Simulation summary

* NaErCl4 (P2/c, monoclinic), (100)-oriented surface, outermost layer a half-occupied layer of Na, subsurface Cl, from the bulk band edges: r2SCAN+rVV10 (remark: 4f levels left out) valence band maximum below the vacuum level 6.99 eV
* ZnSe, B migration by the interstitial mechanism, zinc-blende, charge +3: RPA+ on r2SCAN's orbitals (remark: this method missed its lab check) barrier to long-range migration in 3D 1.04 eV
* Ag2InGaS4 (I-4, tetragonal), vacant indium site (Va_In), in the growth limit that most favours this defect: r2SCAN with HSE06 band edges (remark: further charges may be stable) energy of formation for net charge +3 with the electron chemical potential at the VBM 1.58 eV, energy of formation for net charge +2 with the electron chemical potential at the VBM 1.62 eV, energy of formation for net charge +1 with the electron chemical potential at the VBM 1.77 eV, energy of formation for net charge 0 with the electron chemical potential at the VBM 2.92 eV, energy of formation for net charge -2 with the electron chemical potential at the VBM 4.44 eV, energy of formation for net charge -3 with the electron chemical potential at the VBM 5.99 eV
* LaRh2P2 (P4/nmm, tetragonal), (001)-oriented surface, outermost layer La, subsurface Rh and, on the other side, outermost layer P, subsurface 2 Rh: r²SCAN averaged surface energy E_surf 1.57 J m⁻², mean direction-averaged surface stress (tensile positive) -0.7 N/m
* thulium pentaphosphide (P2_1/m, monoclinic), (010)-oriented surface, outermost layer a half-occupied layer of TmP, subsurface P, from the bulk band edges: HSE (remark: 4f levels left out) electron affinity 4.52 eV
* La5Ir2Au (I4/mcm), La migration by the interstitial mechanism, path: the easiest: r2SCAN on a learned potential's paths Em 0.24 eV
* Mn2VAl (Fm-3m, cubic), (100)-oriented surface, outermost layer VAl, subsurface 2 Mn: r²SCAN electron work function 3.79 eV
* Ta2S3 (P6_322, hexagonal): r²SCAN E_coh with spin-orbit coupling 5.97 eV/atom
* polar orthorhombic hafnium dioxide (Pca2_1, orthorhombic), magnesium–yttrium complex (Mg_Hf–Y_Hf): HSE binding energy Eb for EF at midgap (positive means attraction) -0.26 eV, binding energy Eb for EF at the CBM (positive means attraction) -0.26 eV
* MgZnO2 (P3m1, trigonal), interstitial zinc (Zn_i), in the growth limit that most favours this defect: r2SCAN with HSE06 band edges (remark: further charges may be stable) energy of formation for net charge +2 with the electron chemical potential at the VBM -1.77 eV, energy of formation for net charge +1 with the electron chemical potential at the VBM 1.46 eV
* indium orthovanadate-III, oxygen-site nitrogen (N_O), 8g (0.24, 0.98, 0.25), in the defect's most favourable growth limit: r2SCAN with HSE06 band edges formation energy (EF = Eg/2) 3.42 eV
* alpha-NiMoO4 (C2/m), (110) surface, ending in 2 O over NiO, from the bulk band edges: r2SCAN+U electron affinity 3.70 eV